Task: estimate the MACE-MPA-0 (machine-learned potential) result for As2F12KRb [P-1, no. 2] (under biaxial strain of -0.8% in the (001) plane).
Answer: elastic strain energy 0.118 meV atom⁻¹ and mean biaxial stress (tension positive) -0.181 GPa

Q: What does DFT-r2SCAN give for Al2O6SrZr [P4/mmm, no. 123]?
A: The computed energy band gap is 2.12 eV.

Task: estimate the SevenNet-l3i5 (machine-learned potential) result for D022 Mn3Ga [I4/mmm].
Answer: volume per atom 12.1 Å3/atom

Task: estimate the r2SCAN+rVV10 result for Ga2N3Y [P-3m1, no. 164].
Answer: hole effective mass (harmonic mean over directions) 0.712 m0

Task: estimate the DFT-PBEsol result for GeSiTi2 [Pmmm, no. 47] (-3% uniaxial strain parallel to [001]).
Answer: longest Ge bond length in the first coordination shell 2.841 Å and average transverse strain 0.963 %

Q: What does DFT-PBEsol give for Fe3Ge2Mn3 [P-6m2, no. 187]?
A: The magnetic moment is 1.28 Bohr magnetons per atom.

Task: estimate the DFT-PBE result for Nb6Pt5V4 [P4_2/mnm, no. 136].
Answer: volume per atom 16.1 Å3/atom

Q: What does rVV10 give for NiAs-type TiTe [P63/mmc] (remark: doubtful: it includes the strain energy of another functional's geometry)?
A: The formation energy from the elements is -0.44 eV atom⁻¹.

Task: estimate the DFT-PBEsol result for Cd2S3Sr [Cmmm, no. 65].
Answer: formation energy from the elements -0.86 eV atom⁻¹

Q: What does DFT-PBE give for GaInTe3 [Cm, no. 8] (remark: doubtful: it includes the strain energy of another functional's geometry)?
A: The formation energy from the elements is -0.19 eV atom⁻¹.

Task: estimate the r2SCAN+SOC result for Ca4NbS8Sb [C2/m, no. 12] (remark: doubtful: it includes the strain energy of another functional's geometry).
Answer: formation energy from the elements -1.49 eV atom⁻¹

Task: estimate the PET-OMAD-S (machine-learned potential) result for Zr5Al2C3 [R-3m].
Answer: volume per atom 16.1 Å3/atom